Simulation summary

Si: silicon with 4 C added, structure cf48ba was studied in PBEsol, where its total energy change from the initial state equals 0.87 eV.